Computed values

Formula  Case  Method  Remark  Result
Si-O bond-breaking reaction in wet etching of borosilicate glass (modeled as a SiF3-OB(OH)2 cluster) by aqueous HF2⁻  3 additional explicit water molecules, 1 M etchant, associative mechanism  LC-ωPBE-D3(BJ)/SMD//B3LYP-D4  this method missed its lab check; no saddle was found, so a constrained structure stands in for it  free energy of the Si–F bond-forming transition state TS1 relative to the isolated reactants at 25 °C 22.2 kJ/mol
Si-O bond breaking by acid hydrolysis (H3O⁺, aqueous) in the Si(OH)2F-OSiH3 cluster model of SiO2  3 additional explicit water molecules, 1 M etchant, associative mechanism  ωB97M-V/SMD//B3LYP-D4  this method missed its lab check; in ωB97M-V/SMD it lies below a neighboring minimum, so is no barrier from that side; probably too high, as the hydronium must stay beside the bond  free energy of the Si–O bond-forming transition state TS1 relative to the isolated reactants at 25 °C 58.6 kJ/mol